Computed values

CuScHfS4 (Imma) by HSE06+SOC => intrinsic electron or hole concentration at 600 K 5.4e+15 cm⁻³, intrinsic electron or hole concentration at 900 K 2.1e+17 cm⁻³